Simulation summary

According to SCAN+rVV10, LaPd2Ga (R-3m) (remark: doubtful: it includes the strain energy of another functional's geometry) has an E_form of -0.90 eV atom⁻¹. At the HSE12s level, the (001) surface of W4Mo4Cr (Fmmm) (13.2 Å film) (remark: doubtful: it includes the strain energy of another functional's geometry) shows a surface energy γ of 3.47 J m⁻². According to r²SCAN+rVV10, the (100) surface of CaRuSn (P4/nmm) (13.5 Å film) has a density of states N(E) averaged over approximately E_F ± 0.2 eV of 0.523 states/eV per atom. At the DFT-r2SCAN level, the (110) surface of CsKSiH6 (F-43m) (5.7 Å film) shows a VBM depth below vacuum of 4.30 eV. At the TASK level, a neutral Al vacancy (site 6 of 7) in Al7P3As4 (P1) (28-atom cell) (remark: doubtful: the moment doesn't fit the electron count, so bands are partly filled on this k-mesh) shows a total spin magnetic moment of the cell of 2.328 μB and a maximum site-projected spin moment of 0.342 μB. According to r²SCAN+D3(BJ), Ta4BiS7 (R-3m) (far pair) has a shortest Bi–Bi distance of 4.550 Å. According to DFT-PBEsol, a neutral Sb-on-Ga antisite (site 1 of 3) in InGa3Al2Sb6 (C2) (36-atom host supercell, chemical potentials taken from the elemental phases) has an E_form of 1.58 eV. According to DFT-r2SCAN, a Pb substitutional on In in Li2AgInCl6 (R3) (sublattice concentration 1/4) has a total spin magnetic moment of the cell of 1 μB and a maximum site-projected spin moment of 0.114 μB.